Simulation summary

crystal, space group, system, functional, remark, result
wurtzite gallium nitride, "P63mc, hexagonal", "Fe-for-Ga substitution adjacent to Be at an interstitial site, charge +2, spin 5/2, about Cs symmetry, nucleus: Ga with 4 N at 1.94 to 1.96 Å, 3.22 Å from the atom with the most spin, mean of 2 alike", r²SCAN on HSE06 geometries, -, ⁶⁹Ga quadrupole coupling constant 5.21 MHz; atomic spin population (Voronoi partitioning) 0.010 electrons
m-zirconia, -, "Ga-for-Zr substitution adjacent to a Ti-for-Zr substitution, charge 0, spin 1/2, about C1 symmetry, nucleus: Ga with 4 O at 1.90 to 1.99 Å, part of the defect, 2.61 Å from the atom with the most spin", r²SCAN on HSE06 geometries, "a lower, rearranged state exists", ⁶⁹Ga quadrupole coupling constant 25.5 MHz; atomic spin population (Voronoi partitioning) -0.004 electrons
beta-Ga2O3, C2/m, "Be on Ga's site, charge 0, spin 1/2, on the Ga site with 4 O at a mean 1.84 Å, about Cs symmetry, nucleus: Ga with 4 O at 1.82 to 1.86 Å, 3.24 Å from the atom with the most spin", r²SCAN on HSE06 geometries, -, ⁶⁹Ga quadrupole coupling constant -15.7 MHz; atomic spin population (Voronoi partitioning) -0.001 electrons
monoclinic IGZO (InGaZnO4), "P2/m, monoclinic", "N-for-O substitution adjacent to a W-for-In substitution, Ga and Zn ordered in rows, charge +1, spin 1/2, on the In site with 6 O at a mean 2.19 Å and the O site with 1 Ga and 3 In at a mean 2.15 Å, about Cs symmetry, nucleus: Ga with 4 O at 1.88 to 2.08 Å and 1 N at 2.04 Å, 3.48 Å from the atom with the most spin", r²SCAN on HSE06 geometries, sensitive to the k-mesh, ⁶⁹Ga quadrupole coupling constant 8.94 MHz; atomic spin population (Voronoi partitioning) -0.001 electrons
cubic indium oxide, -, "Ga-for-In substitution adjacent to a Mo-for-In substitution, charge +2, spin 1/2, on the In site with 6 O at a mean 2.19 Å and the In site with 6 O at a mean 2.19 Å, about C1 symmetry, nucleus: Ga with 5 O at 1.89 to 2.10 Å, part of the defect, 3.51 Å from the atom with the most spin", PBEsol on HSE06 geometries, -, ⁶⁹Ga quadrupole coupling constant 6.99 MHz; atomic spin population (Voronoi partitioning) 0.003 electrons
ordered Hf0.5Zr0.5O2, "Pc, monoclinic", "Ga-for-Hf substitution adjacent to a W-for-Hf substitution, polar orthorhombic phase, Hf and Zr in alternate (001) planes, charge -2, spin 3/2, about C1 symmetry, nucleus: Ga with 6 O at 1.93 to 2.19 Å, part of the defect, 3.52 Å from the atom with the most spin", PBEsol on HSE06 geometries, "the sign means little, as η is near 1", ⁶⁹Ga quadrupole coupling constant 9.64 MHz